{"formula": "CdSiP2", "sg": "I-42d", "case": "pressurized to 2 GPa", "xc": "DFT (r2SCAN)", "volume [Å³ per atom]": 21}